Calculations on WTeMoO9 (P3m1, #156) with HSEsol (remark: doubtful: it includes the strain energy of another functional's geometry) yield a mixing enthalpy with respect to P-3m1 W2MoO9 and P-3m1 Te2MoO9 of -24.90 meV atom⁻¹.